Calculated properties

Calculations on the (11-20) facet of ZnGaInO4 (R3m) (8.3 Å film) with DFT (PBEsol) yield a surface energy σ of 1.1 J/m².

Calculations on a (001) film of Na3PS4 (about 14 Å thick (on the ordered crystal's own axes), with O for the outermost S) with WC yield a calculated Eg of 2.4 eV.

Calculations on I substituting for S (site 3 of 4) in GeSb2S4 (R3m) (1 in 16) with MACE-MPA-0 (machine-learned potential) (remark: doubtful: it includes the strain energy of another functional's geometry) yield a ΔE_sub of 0.7 eV.

Calculations on a neutral Ge vacancy (site 2 of 5) in SiGe (Imm2) (30-atom cell, Si-rich) with DFT (PBEsol) yield a formation energy E_f of 2.8 eV.

Calculations on Bi substituting for Sn (6-fold site) in Co3Sn2S2 (R-3m) (1 in 8) with DFT (PBE) yield a cell length a of 5.419 Å, a cell parameter along the c axis of 13.21 Å, a mean dopant-site bond length (CN = 6) of 2.739 Å and a change in average atomic volume of 1.472 %.

With rev-vdW-DF2, we obtain for Zn substituting for Li in LiBi (P4/mmm) (12.5% Zn) (remark: doubtful: differences from other cells or methods may come from unequal k-meshes, smearings or other settings) a density of states N(E) averaged over approximately EF ± 0.4 eV of 0.360 states/eV per atom.

With DFT (PBE), we obtain for the (110) facet of MoTi (C2/m) (6.9 Å film) a calculated Eg of 0.0 eV.

With r2SCAN+SOC, we obtain for a neutral C interstitial (C_{i}) in MoWC2 (Pmm2) (32-atom cell, from the pure elements) (remark: doubtful: it includes the strain energy of another functional's geometry) a formation energy E_f of 4.7 eV.

With DFT (PBE), we obtain for the (010) facet of Sn2CuPt (Pnnm) (3.5 Å film) (remark: doubtful: it includes the strain energy of another functional's geometry) a surface energy σ of 0.8 J/m².

Calculations on a neutral Pd vacancy in Sr2PdO3 (Immm) (under +3.6% of biaxial strain in the (001) plane, 30-atom cell) with DFT (PBE) (remark: doubtful: the moment doesn't fit the electron count, so bands are partly filled on this k-mesh) yield a net magnetic moment of the simulation cell (spin only) of 0.758 Bohr magnetons and a maximum site-projected spin moment of 0.114 Bohr magnetons.

Calculations on TiSi (Cmmm) with DFT (PBEsol) yield a density of states N(E) averaged over approximately EF ± 0.2 eV of 0.539 states/eV per atom.

Calculations on a sheet of TiZr2Se6 with GFN1-xTB (tight binding) (remark: doubtful: the cell and its end members may not have kept one structure) yield a ΔE_mix vs. isostructural 2D TiSe2 and 2D ZrSe2 of 3.003 meV atom⁻¹.

With DFT (PBEsol), we obtain for the (11-20) facet of MoNaSO (R3m) (4.6 Å film) a workfunction of 2.9 eV.

Calculations on a neutral N vacancy defect (Vac_{N}) (next to 2 Hf, 2 Ti and 2 Zr) in Ti2ZrHf2N5 (C2/m) (30-atom cell) with r2SCAN+SOC yield a density of states N(E) averaged over approximately EF ± 0.4 eV of 0.400 states/eV per atom.

With PET-OMat-S (machine-learned potential), we obtain for Sn at the Ti position (Sn_{Ti}) in TiZrN2 (R-3m) (1 in 7) a ΔE_sub of 6.0 eV.

Calculations on the (001) facet of ZrOSe (P213) (8.7 Å film) with HSE03 yield a calculated Eg^dir of 2.421 eV.

With AM05, we obtain for neutral Pb on the Cd site (Pb_{Cd}) in CdPbTe2 (R-3m) (28-atom cell, from the pure elements) (remark: doubtful: it includes the strain energy of another functional's geometry) a formation energy E_f of -0.1 eV.

With DFT (PBE), we obtain for a neutral B vacancy defect (Vac_{B}) (site 1 of 2) in NiCoB2 (Amm2) (24-atom cell) a density of states N(E) averaged over approximately EF ± 0.4 eV of 0.489 states/eV per atom.

With r2SCAN meta-GGA, we obtain for CdZn2Mg4O7 (C2/m) a volumetric mass density of 5.343 g/cm3, a ⟨dNN⟩ of 2.070 Å, a cell length a of 9.693 Å, a b of 4.326 Å, a cell parameter along the c axis of 6.767 Å and a β (conventional cell) of 97.70 degrees.

With r2SCAN meta-GGA, we obtain for the (11-20) facet of SrBaO2 (R-3m) (7.6 Å film) a surface energy σ of 0.9 J/m².

With rev-vdW-DF2, we obtain for a sheet of HfSeTe (P3m1) (2 layers) (remark: doubtful) a workfunction of 5.0 eV.

Calculations on the (110) facet of rocksalt MgO (13.5 Å film) with LAK yield a calculated Eg^dir of 2.516 eV. In the lab, bulk MgO (magnesia, Fm-3m) shows a band gap of 7.8 eV.

Calculations on the (100) facet of Si3CGe2 (I-4m2) (5.5 Å film, hydrogen-capped) with DFT (PBE) yield an ionization potential of 4.1 eV.

With DFT-LDA, we obtain for the (010) facet of Sn2STe (Cm) (6.4 Å film) a calculated Eg of 0.2 eV.